Computed values

Nb7LaO19 in P321, no. 150 by DFT-r2SCAN → mean electron mass 3.20 m_e
barite-type CaSO4 by DFT-r2SCAN → mean electron mass 0.81 m_e
TiAg2BaF8 in P2/m, no. 10 by DFT-r2SCAN → mean electron mass 9.50 m_e
BaCaMgSb2 in Cmc21 by r²SCAN+rVV10 → mean electron mass 0.32 m_e
K2Pt(NO2)4Br2 in P21/c by DFT-r2SCAN → mean electron mass 5.00 m_e
ThH2S in Pmmn, no. 59 by DFT-r2SCAN → mean electron mass 1.00 m_e
WSe2 in P-6m2 by r²SCAN+rVV10 → mean electron mass 0.56 m_e
PbGeTe2 in R-3m, no. 166 by r²SCAN+rVV10 → mean electron mass 0.11 m_e
ZnCdKCl5 in C2/c, no. 15 by r²SCAN+rVV10 → mean electron mass 0.47 m_e
BeCdO2 in Pna21, no. 33 by DFT-r2SCAN → mean electron mass 0.35 m_e
BaAu2F8 in I422 by DFT-r2SCAN → mean electron mass 5.80 m_e
C10H8N2S2 in C2221, no. 20 by r²SCAN+rVV10 → mean electron mass 4.20 m_e
CoCrO4·H2O in C2/c by r²SCAN+U → mean electron mass 3.70 m_e
Ga2TiF6 in P-3m1 by r²SCAN+U+rVV10 → mean electron mass 17.00 m_e
Cu2EuBaS2F2 in P4mm, no. 99 by DFT-r2SCAN → mean electron mass 0.53 m_e
K3CaCd2F9 in P-3m1 by DFT-r2SCAN → mean electron mass 0.56 m_e